Simulation summary

Formula  Case  Theory  Wiberg bond order from Ru to the ligand's amine N  Lowest Wiberg bond order from Ru to water  Highest Wiberg bond order from Ru to water
[Ru(NH$_2$OH)$_2$(H$_2$O)$_4$]²⁺ in aqueous solution  octahedral, singlet, ligand bound by 2 amine N, protonated at O on N ×2; ligand, in any protonation state: hydroxylamine  ωB97M-V/SMD//B3LYP-D4 with no outer waters  0.46  0.24  0.29
aqueous [Ru(NH2OH)(H2O)5]³⁺  octahedral, doublet, ligand bound by 1 amine N, protonated at O on N; ligand, in any protonation state: hydroxylamine  ωB97M-V/SMD//B3LYP-D4 with no outer waters  0.48  0.29  0.41